Computed values

[DFT-r2SCAN] Al₅Sn (space group Cmmm): softest optical mode frequency at q = 0 (negative if unstable) = 47.99 cm⁻¹
[LDA+SOC] Ca₃Mg₂Cu₂As₄ (space group P3̄m1), constrained to the Sr₃Mg₂Cu₂As₄ lattice: softest optical mode frequency at q = 0 (negative if unstable) = 51.68 cm⁻¹
[DFT-r2SCAN] GdAsO4 (space group I41/amd): softest optical mode frequency at q = 0 (negative if unstable) = 89.14 cm⁻¹
[PET-MAD-S 1.6 (machine-learned potential)] AgPtSb (space group F4̄3m): softest optical mode frequency at q = 0 (negative if unstable) = 125.0 cm⁻¹
[DFT-PBEsol] Pd₅Pb (space group C2/m): softest optical mode frequency at q = 0 (negative if unstable) = 82.05 cm⁻¹
[PET-OMAD-S (machine-learned potential)] In₂BPSb₂ (space group I4̄m2): softest optical mode frequency at q = 0 (negative if unstable) = 50.79 cm⁻¹
[SevenNet-0 (machine-learned potential)] Li2PbSe3 (space group Imm2) (remark: doubtful: it relaxed to a cell whose proportions differ from the given one's by over 8%): softest optical mode frequency at q = 0 (negative if unstable) = 50.87 cm⁻¹
[DFT-PBEsol] Sc₂GeTe (space group P6₃/mmc): softest optical mode frequency at q = 0 (negative if unstable) = 79.17 cm⁻¹, phonon resistivity ρ_ph perpendicular to c at T = 300 K = 18.95 μΩ cm, c-axis resistivity due to electron-phonon scattering at 300 K = 30.43 μΩ cm, electron-phonon mass enhancement parameter λ = 0.131, electron mean free path (EMFP) at 300 K = 17.75 nm
[PET-OMat-S (machine-learned potential)] AuCu4Sb (space group F-43m): softest optical mode frequency at q = 0 (negative if unstable) = 36.72 cm⁻¹
[optB88-vdW] lead diselenide (space group I4/mcm), +1.5% [100] uniaxial strain: softest optical mode frequency at q = 0 (negative if unstable) = -27.24 cm⁻¹
[DFT-PBEsol] CdZn₂SSe₂ (space group Cm): softest optical mode frequency at q = 0 (negative if unstable) = 51.12 cm⁻¹
[DFT-r2SCAN] Na₂Rh (space group Fm3̄m), 3 GPa: softest optical mode frequency at q = 0 (negative if unstable) = 177.4 cm⁻¹
[DFT-r2SCAN] AuAsTe4 (space group C2/m), at 3 GPa: softest optical mode frequency at q = 0 (negative if unstable) = 49.17 cm⁻¹
[DFT-r2SCAN] Pd₄Se (space group P4̄2₁c), under biaxial strain of -1% in the (001) plane: softest optical mode frequency at q = 0 (negative if unstable) = 66.53 cm⁻¹
[DFT-r2SCAN] SbInF₆ (space group R3̄): softest optical mode frequency at q = 0 (negative if unstable) = 86.50 cm⁻¹
[DFT-HSE06] V5Fe (space group Cmmm): softest optical mode frequency at q = 0 (negative if unstable) = 217.8 cm⁻¹
[DFT-HSE06] Ba₂AgCu (space group R3m), under biaxial strain of -3% in the (112̄0) plane: softest optical mode frequency at q = 0 (negative if unstable) = 45.75 cm⁻¹
[HSE06+D3(BJ)] Bi3GaSe6 (space group R3m): softest optical mode frequency at q = 0 (negative if unstable) = 15.08 cm⁻¹
[DFT-HSE06] ordered Cd₀.₅Zn₀.₅Te (space group P4̄m2): softest optical mode frequency at q = 0 (negative if unstable) = 35.21 cm⁻¹
[DFT-HSE06] CaMnSi₂O₆ (space group R3̄), -3% [112̄0] uniaxial strain, lateral dimensions fixed: softest optical mode frequency at q = 0 (negative if unstable) = 127.9 cm⁻¹
[DFT-PBEsol] Ga₄PAsSb₂ (space group Pmm2), +1.5% [010] uniaxial strain: softest optical mode frequency at q = 0 (negative if unstable) = 54.65 cm⁻¹
[PET-MAD-S 1.6 (machine-learned potential)] rock-salt ScN (space group Fm-3m), +4.5% uniaxial strain along [111], other dimensions held: softest optical mode frequency at q = 0 (negative if unstable) = 317.1 cm⁻¹
[DFT-HSE06] MnIrCoGe (space group F4̄3m), 3 GPa: softest optical mode frequency at q = 0 (negative if unstable) = 180.2 cm⁻¹
[BEEF-vdW] barium silicide (space group P6/mmm), -1% [112̄0] uniaxial strain: softest optical mode frequency at q = 0 (negative if unstable) = -68.05 cm⁻¹
[rVV10] Hf₃Te₂ (space group I4/mmm), under biaxial strain of +0.75% in the (001) plane: softest optical mode frequency at q = 0 (negative if unstable) = 56.71 cm⁻¹
[DFT-HSE06] Hf₃Au₂ (space group I4/mmm): softest optical mode frequency at q = 0 (negative if unstable) = 82.00 cm⁻¹
[DFT-HSE06] alpha-SrSiO3 (space group C2/c), +1.6% biaxial strain in the (100) plane, other dimensions held: softest optical mode frequency at q = 0 (negative if unstable) = 79.81 cm⁻¹
[DFT-HSE06] HfFeIrGa (space group F-43m): softest optical mode frequency at q = 0 (negative if unstable) = 182.8 cm⁻¹
[DFT-HSE06] CsKO₂Cl (space group Cm): softest optical mode frequency at q = 0 (negative if unstable) = 54.67 cm⁻¹
[r²SCAN+D3(BJ)] zirconium(IV) molybdate (space group C2/m), +2.25% [100]/[010] shear strain: softest optical mode frequency at q = 0 (negative if unstable) = 70.77 cm⁻¹
[DFT-HSE06] Ti₃RuCN₃ (space group P4mm): softest optical mode frequency at q = 0 (negative if unstable) = -77.55 cm⁻¹
[DFT-PBEsol] Rb₂InH₅ (space group I4mm): softest optical mode frequency at q = 0 (negative if unstable) = -213.8 cm⁻¹, average ε_∞ = 3.148, direction-averaged n(0) = 1.774